First-principles data

Formula	Case	Functional	Remark	Unrelaxed removal energy of neutral Si (all atoms fixed) [eV]
fluorine-terminated silicon (111) surface with one F on each topmost atom	recoil ejection of Si from the surface, Si launched straight out along the surface normal, 4×Si-Si bonds, 2.36 Å under the highest atom, A = 1.15 nm², T = 0 K	HSE06 on r²SCAN geometries	the same calculation in r2SCAN missed its lab check on differences between elements' cohesive energies	9.32